According to the study of a defect (r2SCAN, against HSE06's band edges, with one trapped carrier's self-interaction removed), As on the S site (AsS) in ZnCdS2 in No. 115 has an E_form (mid-gap Fermi level, growth conditions favoring the defect) of 1.18 eV.
According to the study of a defect (r2SCAN+rVV10, against HSE06's band edges), a H interstitial (H(i)) in Sn2Cd2Sb3As in No. 5 has an E_form (mid-gap Fermi level, growth conditions favoring the defect) of 1.30 eV.